When RbAlBiH (P3m1, trigonal) is calculated with PBEsol, the θ_D^el is 192.4 K.
We ran r²SCAN on RhAgCu₂ (Pmm2, orthorhombic) and found that its formation energy per atom is 0.14 eV/atom.
We ran PBEsol on TaW₂BC (Pmc2₁, orthorhombic) and found that its crystallographic density D_x is 16.41 g/cc, its average nearest-neighbour interatomic distance is 2.326 Å, its length of lattice vector a is 3.021 Å, its lattice constant b is 6.152 Å, its cell parameter along the c axis is 6.223 Å and its mean W-site bond distance (CN = 6) is 2.362 Å.
When Ni₂ZrSnO₆ (R3, rhombohedral) (ferromagnetic (0001) planes stacked antiferromagnetically) is calculated with PBEsol+SOC, the net magnetization is 0.00 Bohr magnetons per atom.